Calculated properties

Task: estimate the TASK result for C on O's site with added H near the interface of amorphous Al2O3 on amorphous InGa3Zn2O8 (1.0 Å into the amorphous InGa3Zn2O8 from interface 1) (remark: one site in one model; a metastable level in HSE06; the passivant doesn't stay bonded at the defect; includes a wider rearrangement of the stack; the same calculation in HSE06 missed its lab check).
Answer: defect level (+1/0) above EV of a-InGa3Zn2O8 1.17 eV

Task: estimate the HSE06 result for interstitial O near the interface of amorphous HfO2 on amorphous InGa3Zn2O8 (0.4 Å into the amorphous InGa3Zn2O8 from interface 2, bonded to 1 Ga + 1 Hf + 1 O at charge 0, bonded to 1 Ga + 2 Hf + 1 Zn at charge -2) (remark: one site in one model; the glass itself may hold the carrier; this method missed its lab check).
Answer: defect level (0/-2) above EV of a-InGa3Zn2O8 1.93 eV, EC − Et (0/-2, a-InGa3Zn2O8) 0.93 eV, defect level (0/-2) above EV of a-HfO2 1.86 eV and EC − Et (0/-2, a-HfO2) 3.70 eV